Simulation summary

With DFT (PBEsol), we obtain for CuTaO3 (R-3c) a Debye temperature from elastic wave velocities of 382.4 K.
With PET-OMat-S (machine-learned potential), we obtain for Al2GaAsSb2 (Imm2, No. 44) a Debye temperature from elastic wave velocities of 289.9 K.
With r2SCAN meta-GGA, we obtain for the zirconium tungsten carbide ZrWC (P3m1, No. 156) a Debye temperature from elastic wave velocities of 420.6 K.
Calculations on ordered CdS0.25Te0.75 (Pmm2, No. 25) (cell parameters taken from Hg4STe3) with DFT (PBEsol) yield a Debye temperature from elastic wave velocities of 173.3 K.
With DFT (PBE), we obtain for SnCdSSe (P4/mmm, No. 123) a Debye temperature from elastic wave velocities of 244.9 K.
Calculations on ordered Cd0.25Zn0.75F2 (C2/m, No. 12) with DFT (PBEsol) yield a Debye temperature from elastic wave velocities of 354.6 K.
Calculations on the aluminum gallium nitride Al5GaN6 (P3m1, No. 156) with DFT (PBEsol) yield a Debye temperature from elastic wave velocities of 837.8 K.
With DFT (PBE), we obtain for the scandium lutetium fluoride ScLuF6 (P2/m, No. 10) a Debye temperature from elastic wave velocities of 360.6 K.
With PBE+D3(BJ), we obtain for SnSb2O6 (R3) a Debye temperature from elastic wave velocities of 237.1 K.
With GFN1-xTB (tight binding), we obtain for In7P5As2 (C2, No. 5) (ordered C2 structure with 48% unlike-atom pairs) a Debye temperature from elastic wave velocities of 231.5 K.
With DFT (PBEsol), we obtain for the strontium scandium niobium oxide Sr2ScNbO6 (Amm2, No. 38) a Debye temperature from elastic wave velocities of 515.3 K.
With DFT (PBE), we obtain for ordered In0.25Sc0.5Al0.25N (P2/m, No. 10) a Debye temperature from elastic wave velocities of 694.6 K.
Calculations on TmFe2In intermetallic (Fm-3m, No. 225) with DFT (PBEsol) yield a Debye temperature from elastic wave velocities of 250.9 K.
When SiC (3C, F-43m) is measured, the Debye temperature is 1200 K (quoted as acoustic-phonon Debye temperature, approximate). Calculations on 2H-silicon carbide (wurtzite input cell) with DFT (PBEsol) yield a Debye temperature from elastic wave velocities of 1136 K.
With GFN1-xTB (tight binding), we obtain for Al4Ga4NP7 (Cm, No. 8) a Debye temperature from elastic wave velocities of 421.1 K.
Calculations on the hafnium tantalum germanide HfTaGe2 (P4/mmm, No. 123) with DFT (PBEsol) yield a Debye temperature from elastic wave velocities of 295.7 K.